Computed values

We ran r2SCAN+rVV10 on the band of the O-H stretch of OH bonded to Si (one mode per cell) at the reacting site after the step Hf-O-H* + ZnEt2 → Hf-O-ZnEt* + C2H6 (earlier: HfCl4 binds at O-H and loses Cl as HCl, then H2O replaces the grafted group's Cl with OH, releasing HCl (three times)) on hydroxylated α-cristobalite SiO2(101) (single silanols, 4.9 OH/nm²) (1.6 nm² cell) (remark: the product may have lower forms) and found that its bond length averaged over the stretching bonds is 0.962 angstrom and its Cartesian IFC between the bonded atoms in the bond direction is 49.6 eV/Å².

We ran RPBE on rescaled r2SCAN geometries on a freestanding 1.07-nm-thick (11-20)-oriented thin film of Al3Ir (No. 194) (5 atomic layers) (remark: not checked against measurements) and found that its energy per atom relative to the bulk crystal at 0 K is 0.203 eV/atom and its surface excess energy based on nominal area at 0 K is 1.11 J/m².

We ran binary-encounter-Bethe (BEB) theory on G0W0 levels//ωB97X-D3(BJ) on gaseous MeSO3H (name: methanesulfonic acid) (remark: not checked against measurements) and found that its total electron-impact ionization cross section Q_ion(100 eV) is 10.3 Å², its total electron-impact ionization cross section Q_ion(200 eV) is 8.78 Å², its total electron-impact ionization cross section Q_ion(500 eV) is 5.42 Å² and its total electron-impact ionization cross section Q_ion(1000 eV) is 3.35 Å².

When substitutional C_Si at the coincidence-site interface of C54-structure TiSi2(001) with WC-structured TaN(0001) terminated by Ta (one solute atom per 1.38 nm², matched at 7:19 surface cells, rotated by 4.2°, TaN strained by -1.2% and -1.8%, with a the shortest axis and c the longest) is calculated with r²SCAN (remark: not checked against measurements; an idealized interface, with no sites tried inside the TaN; the host has moments that may be an artifact; a lower, rearranged form on a fracture surface isn't counted; may depend strongly on the coverage; the conductor would break within itself first), the free-surface segregation energy from its most stable form, off the lattice sites beside an empty Si site, in bulk TiSi2 (negative if bound) (solute on the TaN fracture surface) is -2.79 eV.

When Co substituting for Sc at the coincidence interface of Al3Sc(111) with Ru(0001) (most stable site, one solute atom per 0.87 nm², matched at 3:13 surface cells, rotated by 16.1°, Ru strained by 2.7% and 2.7%) is calculated with r²SCAN (remark: an idealized interface, with no sites tried inside the Ru), the d_min(Co-Al) at the Co solute is 2.37 angstrom, the d_min(Co-Ru) at the Co solute is 2.69 angstrom, the Bader charge of solute Co is -2.56 e, the Hirshfeld magnetic moment of the cobalt solute is 0.00 μB and the Voronoi volume VV of solute Co is 13.6 Å³.

When W_Hf–La_Hf in baddeleyite-type HfO2 (charge -2, spin 3/2, about C1 symmetry, nucleus: Hf with 7 O at 2.01 to 2.25 Å, 3.87 Å from the atom with the most spin) is calculated with PBEsol on HSE06 geometries, the spin density integrated over the atom's Voronoi cell is 0.045 electrons.

When an ordered monolayer of the phosphonic acid C6H6F9O3P (R-PO(OH)2 → RPO3H* + ½ H2, R = 1H,1H,2H,2H-perfluorohexyl) on bare (110)-oriented tantalum surface (3.26 molecules per nm², 1 per cell) is calculated with rev-vdW-DF2, the number of tail bonds in the gauche conformation is 0 per cell, the avg. no. of bonds to substrate is 4 per molecule and the mean molecule–substrate oxygen–tantalum bond distance is 2.32 angstrom.

When the reaction Si2H6* → 2 SiH3* on Si-terminated MnP-type RhSi(011) (axes b < a < c) precovered with 12.6 Si per nm² (1.58 nm² cell) is calculated with harmonic transition-state theory on rev-vdW-DF2 (remark: this method missed its lab check on clean surfaces' barriers; the search may have missed a lower arrangement of the layer), the log10(kf/s⁻¹) at 200 °C is 3.8, the log10(kf/s⁻¹) at 300 °C is 5.2, the log10(kf/s⁻¹) at 400 °C is 6.2, the log10 of the reverse rate constant in s⁻¹ at 300 °C, per site at unit coverages is -3.5 and the reactive sticking coefficient at 300 °C (log10) is -6.2.

When S_Si–S_Si in diamond cubic Si (charge +1, spin 1/2, about D3d symmetry, nucleus: Si with 4 Si at 2.35 to 2.36 Å, 4.51 Å from the atom with the most spin, mean of 6 alike) is calculated with r2SCAN on HSE06 geometries (remark: probably depends on the cell's size; sensitive to the k-mesh; the isotropic part lacks core polarization), the ²⁹Si Fermi contact term is -7.92 MHz and the anisotropic ²⁹Si hyperfine constant b (A∥ = a + 2b) is -0.06 MHz.

We ran r2SCAN+rVV10 on a free-standing (10-10) film of 8 cation layers cut from α (corundum, R-3c) Al2O3 (indexed on a 4.8 × 4.8 × 13.0 Å cell, 2×1 cell, bare, doped with 1 Y for Al per 123 Å² cell, dopants in the outermost cation layer) (remark: not checked against measurements) and found that its average bond-vector distortion on doping, cation layer 7 counted from the dopant side is 0.01 angstrom and its average bond-vector distortion on doping, cation layer 8 counted from the dopant side is 0.00 angstrom.

When H_i in the interface region of HfO2 on In-terminated InAs(001) (2.1 Å into the InAs from interface 1, the upper cation-terminated (001) face of InAs against HfO2, bonded to 1 As at charge +1, bonded to 1 In at charge -1) is calculated with HSE06 (remark: one site in one model), the net spin moment, q = +1 is 0.00 μB, the shortest interatomic distance from the H atom to a bonded neighbour, As, charge state +1 is 1.516 angstrom and the net atomic charge on the H atom from IAO population analysis, charge state +1 is 0.01 e.

We ran HISS on the point defect Nb_C in C (No. 227) (net spin 1 μB at charge 0 and 2 μB at charge -1) (remark: such values missed their lab check) and found that its full width at half maximum of the emission band at 0 K for electron capture at charge 0 is 0.16 eV and its emission linewidth at 0 K for hole capture by the -1 charge state is 0.15 eV.

When Sn_Ga–Si_As in zinc blende AsGa (No. 216) (charge 0, C3v symmetry, local vibrational mode: the 2nd highest of 2, mainly a stretch of Sn-Si) is calculated with RPBE at r2SCAN's lattice, the harmonic wavenumber for a supercell of 64 lattice sites with single-k-point sampling is 368 cm^-1.

When Cu grown by thermal ALD on Cu(111) from Cu(hfac)(COD)/H2O2 (doses: 10 Pa for 2 s then 100 Pa for 10 s, with 5 s purges, cod: 1,5-cyclooctadiene, hfac: hexafluoroacetylacetonate) is calculated with a mean-field microkinetic model on r2SCAN+rVV10//rev-vdW-DF2 (worse than guessing on published processes) (remark: this model missed its lab check; the precursor already loosens a ligand as it lands; the model has no sink for the precursor's carbon, so any that stays limits growth; saturation is unsure, as dense layers rebuild the surface; near this end, the cycles swing, perhaps falsely, and their mean is taken), the T_low of the atomic layer deposition window, scanned from 50 to 400 °C is 275 °C.

We ran r2SCAN on HSE06 geometries on Co on Si's site in Si2N2O (Cmc21) (charge 0, spin 5/2, about C1 symmetry, nucleus: N with 2 Si at 1.72 Å and 1 Co at 1.81 Å, 1.81 Å from the atom with the most spin) (remark: in a test radical the isotropic part was over 25% off the all-electron value) and found that its isotropic hyperfine parameter A_iso of ¹⁴N is 9.77 MHz and its dipolar hyperfine coupling T of ¹⁴N (A∥ = A_iso + 2T) is -2.07 MHz.

When a Ga atom (bonded to 4 O; 3.98 Å from the defect) at interstitial H (charge -1; as a hydroxyl; nearest metals Zn at 2.3 Å, Ga at 2.3 Å, Ga at 2.4 Å, Ga at 2.7 Å and Ga at 3.0 Å) in a-Ga-Zn-O (cation ratio Ga:Zn = 5:1) is calculated with r²SCAN (remark: such values missed their lab check; a learned potential made the glass; metals trap two of the electrons; includes a lasting rearrangement of the glass), the ⁷¹Ga quadrupole coupling constant (C_Q) is -18.8 MHz and the ηQ is 0.85.